Mn4Ga3Al in Pmmm by RPBE => enthalpy of formation -0.19 eV atom⁻¹
CuIn₂Sn in C2/m by r2SCAN+D3(BJ) (remark: doubtful: it includes the strain energy of another functional's geometry) => enthalpy of formation 0.15 eV atom⁻¹
GeN₈Si₃Sn₂ in Pm by HSE06@PBE => computed minimum direct band gap 3.224 eV
ordered PtSe₁.₇₅Te₀.₂₅ in Cm, biaxially strained by -0.8% in the (001) plane by r2SCAN+D3(BJ) => electronic DOS in a window of about ±0.4 eV centered on the Fermi energy 0.254 states/eV per atom, elastic strain energy 0.954 meV per atom, avg. in-plane stress (+ = tension) -0.818 GPa
TiP in P63/mmc by PBEsol (remark: without LO-TO splitting) => top zone-centre optical mode 427 1/cm
MgO₆Zn₅ in Cm, biaxially strained by -2.25% in the (001) plane by MACE-MPA-0+D3(BJ) (machine-learned potential) => atomic volume 11.9 Å³ per atom
TiRuO4 in Cmmm, -1.5% biaxial strain in the (100) plane by PET-OMat-S (machine-learned potential) => atomic volume 10.5 Å³ per atom
ordered Ge₀.₇₅Si₀.₂₅O₂ in Immm, uniaxial [100] strain of -3.6% by MS2 => computed E_g 2.68 eV